DFT results

Crystal & Symmetry & System & Theory & Remark & Result \\
\hline
orthorhombic tantalum niobium oxide (TaNbO5) & Pmc2_1, No. 26 & (010)-plane biaxial strain: -1.5% & SevenNet-0 (machine-learned potential) & - & average volume per atom 18.3 A^3/atom \\
tetragonal intermetallic AgTl & P4/mmm, No. 123 & - & PET-OMat-S (machine-learned potential) & doubtful: it relaxed to a cell whose proportions differ from the given one's by over 8% & Voigt–Reuss–Hill shear modulus 4.43 GPa; E_Hill 12.73 GPa; elastic stiffness coefficient c11 43.40 GPa; elastic stiffness coefficient c12 28.24 GPa; elastic stiffness coefficient c13 29.99 GPa; elastic stiffness coefficient c33 39.45 GPa \\
trigonal intermetallic RhPt2Ni & P3m1, No. 156 & - & PBEsol & - & heat of formation 0.05 eV per atom \\
MgZnO2 & Pmc21 & - & PBEsol & - & density ρ 4.261 g/cm³; ⟨dNN⟩ 1.968 Å; unit-cell parameter a 3.273 Å; unit-cell parameter b 5.613 Å; cell parameter along the c axis 5.164 Å; mean distance d_avg of the 4 nearest atoms from the Mg site 1.970 Å \\
Au5Sn & R32 & +1.5% biaxial strain in the (0001) plane, other dimensions held & PBEsol & - & N(E) within ~0.2 eV of EF 0.284 states/eV per atom \\
orthorhombic GaAlNP & Pmm2, No. 25 & (001)-plane biaxial strain: +1% & PBEsol & doubtful & N(E) within ~0.2 eV of EF 0.035 states/eV per atom \\
Ni2NH & P-4m2 & - & BLYP & - & average volume per atom 8.9 A^3/atom \\
cubic intermetallic FeCoPt2 & Fm-3m, No. 225 & - & PBEsol & not the ground state; doubtful & N(E) within ~0.2 eV of EF 1.457 states/eV per atom; average vF 2.438 10⁵ m/s; spin polarisation near the Fermi level -81.12 % \\
GaAlO3 & Cm & - & SevenNet-l3i5 (machine-learned potential) & - & average volume per atom 10.3 A^3/atom \\
tetragonal calcium zinc nitride (Ca2ZnN2) & I4/mmm, No. 139 & in the unit cell of Sr2ZnN2 & PBEsol & without LO-TO splitting & highest phonon wavenumber at q = 0 (without LO–TO splitting) 632 cm^-1 \\
cubic hafnium nickel silicide (HfNiSi) & F-43m, No. 216 & external pressure of 8 GPa & PET-OMat-S+D3(BJ) (machine-learned potential) & - & lowest ω_opt(Γ) (< 0 if imaginary) 270.4 cm^-1 \\
orthorhombic niobium tungsten selenide (NbW3Se8) & Pmm2, No. 25 & (010)-plane biaxial strain: -2% & PBE+D3(BJ) & - & strain energy per atom 11.93 meV/atom; avg. in-plane stress (+ = tension) -4.832 GPa \\
Nb2PtPdSi2 & Pmn21 & +1% biaxial strain in the (001) plane & PBEsol & - & N(E) within ~0.4 eV of EF 0.567 states/eV per atom; strain energy per atom 3.148 meV/atom; avg. in-plane stress (+ = tension) 3.511 GPa \\
orthorhombic hafnium nickel silicide (Hf3Ni2Si3) & Cmcm, No. 63 & - & PW91 & - & N(E) within ~0.4 eV of EF 0.489 states/eV per atom \\
monoclinic Pt3PdSiGe3 & Pm, No. 6 & - & PET-OMat-S (machine-learned potential) & - & heat of formation -0.51 eV per atom \\
orthorhombic ordered GaTe0.5Se0.5 & Fmmm, No. 69 & - & PET-OMAD-S (machine-learned potential) & - & heat of formation -0.30 eV per atom \\